First-principles data

Q: What does DFT-HSE06 give for a neutral Ir-on-Ge antisite (site 1 of 2) in SrLaIr4Ge4 in P4/mmm (30-atom cell)?
A: The average DOS within approximately ±0.4 eV of the Fermi level is 0.290 states/eV per atom.